* scission of surface-bound Hf(NH₂)I into surface-bound HfI and NH₂ on the Hf/N termination of HfN(100): harmonic transition-state theory on rev-vdW-DF2 (remark: this method missed its lab check on barriers) log₁₀ of the forward rate constant kf (s⁻¹) at 200 °C -3.8, log₁₀ of the forward rate constant kf (s⁻¹) at 300 °C -0.9, log₁₀ of the forward rate constant kf (s⁻¹) at 400 °C 1.1, common logarithm of the rate constant of the back reaction in s⁻¹ per site, at 300 °C and unit coverages 11.8
* Ce_Mg-doped MgZnO₂ (Pmc21) at 6.25% site fraction, 1.3×10²¹ Ce/cm³, ordered alloy, periodic dopants in charge state q = 0, undoped lattice parameters from r2SCAN, w/o SOC: TASK on r²SCAN geometries (remark: not checked against measurements) mean energy of the lowest majority-spin Ce f level in the conduction band (above the valence band edge) 4.14 eV, bottom of the lowest majority-spin Ce f level in the conduction band (above the valence band edge) 4.14 eV, top of the lowest majority-spin Ce f level in the conduction band (above the valence band edge) 4.14 eV, filling of the lowest majority-spin Ce f level in the conduction band 100 %, share on Ce of the lowest majority-spin Ce f level in the conduction band 99 %
* amorphous SiO₂ slab bearing 4.1 OH per square nanometer of surface, band of the rock of CH3 bonded to C (mixed with the C-C stretch of CH2 bonded to C and Si; wag of CH2 bonded to C and Si; one mode per cell) at the reacting site after the step O-H* + O-Si(nPr)Cl2* → (O)2Si(nPr)Cl* + HCl (earlier: Si(nPr)Cl3 binds at O-H and loses Cl as HCl), lateral cell size 1.5 nm²: rev-vdW-DF2 (remark: not checked against measurements; one small patch, and a learned potential made the glass; the product may have lower forms) surface-normal component of the infrared intensity per cell 0.0 km/mol
* oxygen interstitial (O_i) in a-In-Ga-Zn-O with In:Ga:Zn = 3:2:1, site average: DFT-r2SCAN (remark: a learned potential made the glass; not checked against measurements; it may sooner change its charge at some sites; a lower hop is often missed) lowest single-hop barrier (charge -2, the spare oxide ion moves on) 0.78 eV
* bare Al(111), C atom (in CH3; bonded to 3 H, and to Al of the surface) of the adsorbed product of the step OMe* → O* + CH3* (earlier: OMe is adsorbed alone), coverage 0.91 per nm²: r²SCAN+rVV10 (remark: the product may have lower forms) C–H bond length 1.09 angstrom, C(adsorbate)-Al(surface) bond distance 1.97 angstrom, height relative to the topmost heavy atom of the surface before adsorption 3.0 angstrom
* gallium nitride, As–Mg complex (AsN–MgGa), charge-state-specific ground-state geometry: DFT-HSE06 (remark: the pair may not be bound; not checked against measurements) shift of the defect formation energy on -1.5% hydrostatic volume change, q = -1, Fermi level pinned at the valence band maximum 362 meV, shift of the defect formation energy on +1.5% hydrostatic volume change, q = -1, Fermi level pinned at the valence band maximum -356 meV, change in defect formation energy at -2% biaxial strain in the (001) plane for charge state -1, with the Fermi level at the VBM 741 meV, change in defect formation energy at +2% biaxial strain in the (001) plane for charge state -1, with the Fermi level at the VBM -893 meV, formation energy change ΔE_form at the VBM for defect charge -1 (uniaxial stress ∥ [100], -1% strain) 88 meV, formation energy change ΔE_form at the VBM for defect charge -1 (uniaxial stress ∥ [100], +1% strain) -166 meV
* non-bridging O bonded to one Si near the a-SiO₂/1L MoS₂ interface, 2.4 Å into the amorphous SiO2 from interface 2, total charge 0, reaction: O-H → bare O + H on a nearby anion: HISS (remark: one path at one site in one model; an end point may not be fully relaxed; not checked against measurements) forward activation energy 2.61 eV, activation energy for the reverse reaction, Ea,r 0.25 eV, reaction energy 2.36 eV
* low-density non-crystalline InGaZnO₄ (mass density 5.24 g/cm³), O atom (neighbours Ga at 1.85 Å (which has 4 O), Zn at 1.98 Å (4 O), In at 2.17 Å (6 O)), defect-free, melt-quenched sample 8, broadened by 1 eV, energy scale aligned to the experimental peak of ZnO: r²SCAN with a full core hole (remark: such values missed their lab check; a learned potential made the glass) O K-edge absorption threshold (taken at a cross-section of 0.25 Mb) 531.45 eV, O K-edge absorption centroid position in the 528–548 eV window 538.36 eV, O K-edge absorption peak energy (single peak) 537.5 eV
* the aqueous reaction H3PO4 + Si(OH)3(NHSiF3) → Si(OH)3(NH2) + SiF3(OP(O)(OH)2), undissociated molecules at 1 mol/L in pure water, no explicit solvent: DLPNO-CCSD(T)/CBS//B3LYP-D4 plus ωB97M-V/SMD solvation (remark: checked against only a few measurements) ΔG of reaction (25 °C) -9.8 kJ/mol
* germanium (Fd-3m, no. 227), ordered alloy formed by replacing 1 out of every 16 Ge atoms with Ga, cell formula Ge₁₅Ga, SG R3m, charge 0, tensile axis [111], other σij = 0: DFT-r2SCAN ε_trans along [1-10] at ε_axial = +1% -0.3 %, ε_trans along [1-10] at ε_axial = +2.5% -0.5 %, ε_trans along [1-10] at ε_axial = +5% -0.9 %, ε_trans along [1-10] at ε_axial = +7.5% -1.2 %, ε_trans along [1-10] at ε_axial = +10% -1.4 %, ε_trans along [1-10] at ε_axial = +12.5% -1.5 %
* clean 2×1-reconstructed Si(001), reaction GeH3SiH3(g) → GeH2SiH3* + H* (dissociative adsorption) at neighbouring atoms of two dimers in one row (bare Si and bare Si), periodic cell with a 2.36 nm² cross section: transition-state theory on r²SCAN+rVV10 (remark: this method missed its lab check on barriers) log10 of the rate constant (s⁻¹) for reaction from the adsorbed state at 800 °C 10.7, log10 of the rate constant (s⁻¹) for reaction from the adsorbed state at 1000 °C 10.9
* Zn-substituted polar orthorhombic ZrO₂ with Zn on 3.12% of cation sites and 1.56% of the O sites vacant to compensate it, film constrained in plane to the (001) net of the polar phase, biaxially strained by +2%, own lowest-energy orientation, alloy modeled by one Zr₃₁ZnO₆₃ SQS: r²SCAN+rVV10 Zn effective coordination number 4.9, average length of bonds to Zn 2.082 angstrom, Zr effective coordination number 6.5, average length of bonds to Zr 2.149 angstrom, O effective coordination number 3.3, average length of bonds to O 2.147 angstrom